Simulation summary

Calculations on SnInAu (F-43m, no. 216) with PET-OMAD-S (machine-learned potential) yield an incompressibility of 67 GPa.
Calculations on IrSr2H5 (I4mm, no. 107) with SOGGA yield an incompressibility of 47 GPa.
With SevenNet-l3i5 (machine-learned potential), we obtain for Ni2ZrMg (P4/mmm, no. 123) an incompressibility of 92 GPa.
Calculations on CuCaTeF (P4/nmm, no. 129) with PBEsol+SOC yield an incompressibility of 64 GPa.